Computed values

formula  space group  case  functional  remark  result
BiTe2Br4  P-1  sheet, 2 layers  HSE06+D3  -  calculated smallest valence-to-conduction band gap at the same k-point 1.643 eV
BaIr2Sn2  I4/mmm  (101) surface, 8.3 Å film  r²SCAN  -  D(E) averaged from about 0.2 eV below to about 0.2 eV above E_F 0.380 states/eV per atom
Ba4AsSe2  Cmcm, orthorhombic  -  GGA-PBEsol  -  D(E) averaged from about 0.4 eV below to about 0.4 eV above E_F 0.571 states/eV per atom; Voigt–Reuss–Hill shear modulus 14.34 GPa; VRH-averaged elastic modulus E 37.37 GPa; Hill-averaged Poisson ratio 0.302; longitudinal sound speed in the polycrystalline material 3.192 km/s; v_t (polycrystal) 1.699 km/s
MnRhSb  F-43m  In substituting for Sb, 1 in 8  PET-OMat-S (machine-learned potential)  -  energy of substitution 0.81 eV
Zn4AgNi(100) surface  C2/m, monoclinic  thickness t = 17.2 Å  r²SCAN  -  average nearest-neighbor distance 2.512 Å; slab thickness between the outermost nuclei 15.56 Å; minimum nearest-neighbour distance 2.428 Å
NiCoCa2O2  I-42m, tetragonal  -  r²SCAN  doubtful: it includes the strain energy of another functional's geometry  formation energy referenced to the P42/mmc phases of CaNiO and CaCoO 21.68 meV atom⁻¹
RuCo3  P-3m1  (10-10) surface, 6.7 Å film  HSEsol  -  magnetic moment 1.54 Bohr magnetons per atom
Rh3HfGe2  P63/mmc, hexagonal  -  HSE  -  D(E) averaged from about 0.4 eV below to about 0.4 eV above E_F 0.220 states/eV per atom